crystal, symmetry, case, theory, result
tetragonal Al11Se16, P-4m2, -, r²SCAN, "minimum principal-axis plasma energy ħω_p,min 2.05 eV; ωp,mid/ωp,max (principal values) 1; solar absorptance αs (flat surface) 78 %; luminous transmittance in daylight (10 nm film) 88 %; plasmonic figure of merit −ε′/ε″ at 633 nm 0.00; reflectance (633 nm) 18 %"
monoclinic Y3Se4, C2/m, -, r²SCAN+rVV10, "minimum principal-axis plasma energy ħω_p,min 2.29 eV; ωp,mid/ωp,max (principal values) 0.95; solar absorptance αs (flat surface) 68 %; luminous transmittance in daylight (10 nm film) 85 %; plasmonic figure of merit −ε′/ε″ at 633 nm 0.00; reflectance (633 nm) 13 %"
Pd3Se2, R32, "wavelength: 550, thickness: 10", r²SCAN+rVV10, "minimum principal-axis plasma energy ħω_p,min 3.46 eV; ωp,mid/ωp,max (principal values) 0.98; reflectance (550 nm) 64 %; plasmonic figure of merit −ε′/ε″ at 550 nm 0.67; L* colour parameter 82; a* (CIE 1976 L*a*b*) -3"
orthorhombic KBa4O5, Immm, "wavelength: 633, thickness: 10", GGA-PBEsol, "minimum principal-axis plasma energy ħω_p,min 0.92 eV; ωp,mid/ωp,max (principal values) 0.95; optical transmission window width above the lowest-energy plasmon 2.78 eV; reflectance (633 nm) 6 %; plasmonic figure of merit −ε′/ε″ at 633 nm 0.00; L* colour parameter 33"
monoclinic Cr5Se6S2, C2/m, "wavelength: 633, thickness: 10", r²SCAN, "minimum principal-axis plasma energy ħω_p,min 1.60 eV; ωp,mid/ωp,max (principal values) 0.94; reflectance (633 nm) 34 %; plasmonic figure of merit −ε′/ε″ at 633 nm 0.00; L* colour parameter 65; a* (CIE 1976 L*a*b*) 1"
orthorhombic Pu2Si3, Fmmm, "wavelength: 555, thickness: 200", r²SCAN, "minimum principal-axis plasma energy ħω_p,min 1.01 eV; ωp,mid/ωp,max (principal values) 0.94; reflectance (555 nm) 46 %; plasmonic figure of merit −ε′/ε″ at 555 nm 0.00; L* colour parameter 73.8; a* (CIE 1976 L*a*b*) 0.00"
orthorhombic Sc4O, Cmce, "wavelength: 633, thickness: 10", GGA-PBEsol, "minimum principal-axis plasma energy ħω_p,min 1.78 eV; ωp,mid/ωp,max (principal values) 0.55; reflectance (633 nm) 53 %; plasmonic figure of merit −ε′/ε″ at 633 nm 0.16; L* colour parameter 75; a* (CIE 1976 L*a*b*) 4"
trigonal Au2Cd3, P-3m1, "wavelength: 248, thickness: 10", r²SCAN, "minimum principal-axis plasma energy ħω_p,min 7.26 eV; ωp,mid/ωp,max (principal values) 1; reflectance (248 nm) 52 %; plasmonic figure of merit −ε′/ε″ at 248 nm 0.95; L* colour parameter 84; a* (CIE 1976 L*a*b*) -1"
cubic dysprosium monoselenide, Fm-3m, -, r²SCAN, "minimum principal-axis plasma energy ħω_p,min 6.68 eV; ωp,mid/ωp,max (principal values) 1; solar absorptance αs (flat surface) 27 %; luminous transmittance in daylight (200 nm film) 0.00 %; plasmonic figure of merit −ε′/ε″ at 555 nm 1.83; reflectance (555 nm) 66 %"
orthorhombic PbHgSe, Cmme, "wavelength: 555, thickness: 200", r²SCAN, "minimum principal-axis plasma energy ħω_p,min 2.59 eV; ωp,mid/ωp,max (principal values) 0.92; reflectance (555 nm) 52 %; plasmonic figure of merit −ε′/ε″ at 555 nm 0.00; L* colour parameter 77.4; a* (CIE 1976 L*a*b*) -1"
Y4CoCu3, Pm, "wavelength: 555, thickness: 200", r²SCAN, "minimum principal-axis plasma energy ħω_p,min 1.88 eV; ωp,mid/ωp,max (principal values) 0.82; reflectance (555 nm) 57 %; plasmonic figure of merit −ε′/ε″ at 555 nm 0.42; L* colour parameter 80.1; a* (CIE 1976 L*a*b*) 0.00"
tetragonal Ti3O4, I4/mmm, "wavelength: 633, thickness: 10", r²SCAN, "minimum principal-axis plasma energy ħω_p,min 2.28 eV; ωp,mid/ωp,max (principal values) 1; optical transmission window width above the lowest-energy plasmon 1.44 eV; reflectance (633 nm) 88 %; plasmonic figure of merit −ε′/ε″ at 633 nm 2.61; L* colour parameter 94"
orthorhombic SmTaN2, Pnma, -, r²SCAN, "minimum principal-axis plasma energy ħω_p,min 2.13 eV; ωp,mid/ωp,max (principal values) 0.80; solar absorptance αs (flat surface) 52 %; luminous transmittance in daylight (10 nm film) 42 %; plasmonic figure of merit −ε′/ε″ at 633 nm 0.16; reflectance (633 nm) 52 %"
cubic CuZr4S8, F-43m, -, r²SCAN, "minimum principal-axis plasma energy ħω_p,min 2.38 eV; ωp,mid/ωp,max (principal values) 1; solar absorptance αs (flat surface) 70 %; luminous transmittance in daylight (10 nm film) 40 %; plasmonic figure of merit −ε′/ε″ at 633 nm 0.00; reflectance (633 nm) 38 %"
trigonal Bi4Sb3Te, P-3m1, "wavelength: 633, thickness: 10", r²SCAN+rVV10, "minimum principal-axis plasma energy ħω_p,min 0.96 eV; ωp,mid/ωp,max (principal values) 1; reflectance (633 nm) 70 %; plasmonic figure of merit −ε′/ε″ at 633 nm 0.12; L* colour parameter 89; a* (CIE 1976 L*a*b*) -2"
cubic ScHf3N4, Pm-3m, -, r²SCAN, "minimum principal-axis plasma energy ħω_p,min 8.10 eV; ωp,mid/ωp,max (principal values) 1; solar absorptance αs (flat surface) 13 %; luminous transmittance in daylight (10 nm film) 75 %; plasmonic figure of merit −ε′/ε″ at 633 nm 9.75; reflectance (633 nm) 95 %"
orthorhombic Y2Co2Zn, Immm, "wavelength: 555, thickness: 200", GGA-PBEsol, "minimum principal-axis plasma energy ħω_p,min 2.55 eV; ωp,mid/ωp,max (principal values) 0.99; reflectance (555 nm) 58 %; plasmonic figure of merit −ε′/ε″ at 555 nm 0.13; L* colour parameter 81; a* (CIE 1976 L*a*b*) 1"
hexagonal KNd2S3, P63/mmc, -, r²SCAN, "minimum principal-axis plasma energy ħω_p,min 0.74 eV; ωp,mid/ωp,max (principal values) 1; solar absorptance αs (flat surface) 64 %; luminous transmittance in daylight (10 nm film) 90 %; plasmonic figure of merit −ε′/ε″ at 633 nm 0.55; reflectance (633 nm) 37 %"
trigonal LiSn2Te3, P-3m1, -, r²SCAN+rVV10, "minimum principal-axis plasma energy ħω_p,min 3.20 eV; ωp,mid/ωp,max (principal values) 1; solar absorptance αs (flat surface) 52 %; luminous transmittance in daylight (10 nm film) 17 %; plasmonic figure of merit −ε′/ε″ at 1064 nm 0.00; reflectance (1064 nm) 35 %"
Er3InN, Pm-3m, -, r²SCAN, "minimum principal-axis plasma energy ħω_p,min 3.33 eV; ωp,mid/ωp,max (principal values) 1; solar absorptance αs (flat surface) 52 %; luminous transmittance in daylight (200 nm film) 0.00 %; plasmonic figure of merit −ε′/ε″ at 555 nm 0.00; reflectance (555 nm) 54 %"
hexagonal Ti2SbP, P63/mmc, "wavelength: 555, thickness: 200", GGA-PBEsol, "minimum principal-axis plasma energy ħω_p,min 2.28 eV; ωp,mid/ωp,max (principal values) 0.97; reflectance (555 nm) 42 %; plasmonic figure of merit −ε′/ε″ at 555 nm 0.00; L* colour parameter 72.5; a* (CIE 1976 L*a*b*) 5"
alpha2-trititanium aluminide, -, "wavelength: 633, thickness: 10", GGA-PBEsol, "minimum principal-axis plasma energy ħω_p,min 1.59 eV; ωp,mid/ωp,max (principal values) 0.55; reflectance (633 nm) 58 %; plasmonic figure of merit −ε′/ε″ at 633 nm 0.00; L* colour parameter 80; a* (CIE 1976 L*a*b*) 1"
La3Al2O7, I4/mmm, -, r²SCAN, "minimum principal-axis plasma energy ħω_p,min 0.50 eV; ωp,mid/ωp,max (principal values) 1; solar absorptance αs (flat surface) 81 %; luminous transmittance in daylight (10 nm film) 85 %; plasmonic figure of merit −ε′/ε″ at 633 nm 0.00; reflectance (633 nm) 12 %"
monoclinic Pr3Nd2Te6, C2/m, -, r²SCAN, "minimum principal-axis plasma energy ħω_p,min 3.41 eV; ωp,mid/ωp,max (principal values) 0.88; solar absorptance αs (flat surface) 61 %; luminous transmittance in daylight (10 nm film) 70 %; plasmonic figure of merit −ε′/ε″ at 633 nm 0.00; reflectance (633 nm) 16 %"
tetragonal Ba4LaO5, I4, -, r²SCAN+rVV10, "minimum principal-axis plasma energy ħω_p,min 2.77 eV; ωp,mid/ωp,max (principal values) 0.89; solar absorptance αs (flat surface) 64 %; luminous transmittance in daylight (10 nm film) 98 %; plasmonic figure of merit −ε′/ε″ at 633 nm 0.00; reflectance (633 nm) 1 %"
monoclinic SrCaAg, P21/c, -, r²SCAN, "minimum principal-axis plasma energy ħω_p,min 2.92 eV; ωp,mid/ωp,max (principal values) 0.90; solar absorptance αs (flat surface) 27 %; luminous transmittance in daylight (10 nm film) 57 %; plasmonic figure of merit −ε′/ε″ at 633 nm 1.69; reflectance (633 nm) 75 %"
orthorhombic Rb3Ga2As2, Immm, -, r²SCAN, "minimum principal-axis plasma energy ħω_p,min 0.18 eV; ωp,mid/ωp,max (principal values) 0.67; solar absorptance αs (flat surface) 74 %; plasmonic figure of merit −ε′/ε″ at 1550 nm 0.00; reflectance (1550 nm) 13 %; polarised reflectance contrast ΔR at 1550 nm 31 points"
Ir5Sn7, P-4n2, "wavelength: 633, thickness: 10", r²SCAN, "minimum principal-axis plasma energy ħω_p,min 1.48 eV; ωp,mid/ωp,max (principal values) 1; reflectance (633 nm) 48 %; plasmonic figure of merit −ε′/ε″ at 633 nm 0.00; L* colour parameter 75; a* (CIE 1976 L*a*b*) 1"
TiTaOs2, Fm-3m, "wavelength: 633, thickness: 10", r²SCAN, "minimum principal-axis plasma energy ħω_p,min 4.84 eV; ωp,mid/ωp,max (principal values) 1; reflectance (633 nm) 49 %; plasmonic figure of merit −ε′/ε″ at 633 nm 0.00; L* colour parameter 78; a* (CIE 1976 L*a*b*) 0.00"
monoclinic Hf4C3, C2/m, "wavelength: 633, thickness: 10", r²SCAN, "minimum principal-axis plasma energy ħω_p,min 3.09 eV; ωp,mid/ωp,max (principal values) 0.81; reflectance (633 nm) 43 %; plasmonic figure of merit −ε′/ε″ at 633 nm 0.00; L* colour parameter 70; a* (CIE 1976 L*a*b*) 1"
tetragonal NaBaNb2O6, P4/mmm, "wavelength: 633, thickness: 10", r²SCAN, "minimum principal-axis plasma energy ħω_p,min 3.69 eV; ωp,mid/ωp,max (principal values) 0.97; optical transmission window width above the lowest-energy plasmon 2.30 eV; reflectance (633 nm) 0.00 %; plasmonic figure of merit −ε′/ε″ at 633 nm 0.00; L* colour parameter 20"
tetragonal Sr2TaNb4O9, P4/mmm, -, r²SCAN+rVV10, "minimum principal-axis plasma energy ħω_p,min 0.95 eV; ωp,mid/ωp,max (principal values) 1; solar absorptance αs (flat surface) 62 %; luminous transmittance in daylight (10 nm film) 48 %; plasmonic figure of merit −ε′/ε″ at 633 nm 0.00; reflectance (633 nm) 31 %"